Calculated properties

formula & system & functional & remark & log10 of the desorption rate constant in s⁻¹ (200 °C) & log10 of the desorption rate constant in s⁻¹ (300 °C) & log10 of the desorption rate constant in s⁻¹ (400 °C) \\
\hline
AlHF2 adsorbed on Mo(110) & - & detailed balance with unit sticking on r²SCAN+rVV10//rev-vdW-DF2 & the same calculation in rev-vdW-DF2 missed its lab check on binding energies; a bond is so stretched that an adsorbate may be little more than its pieces & -12.8 & -7.8 & -4.2 \\
Ru(PhEt)(chd) adsorbed on Ru(0001) & PhEt: ethylbenzene, chd: 1,3-cyclohexadiene & detailed balance with unit sticking on rev-vdW-DF2 & this method missed its lab check on binding energies & -2.7 & 0.9 & 3.4 \\
SiHBr₃ adsorbed on the (110) facet of tetragonal-phase MoSi₂ terminated by molybdenum and silicon & - & detailed balance with unit sticking on r²SCAN+rVV10//rev-vdW-DF2 & the same calculation in rev-vdW-DF2 missed its lab check on binding energies & -7.0 & -2.9 & 0.0 \\
C₂H₄ adsorbed on the Rh(211) surface & - & detailed balance with unit sticking on RPBE//rev-vdW-DF2 & the same calculation in rev-vdW-DF2 missed its lab check on binding energies & 6.9 & 8.5 & 9.6 \\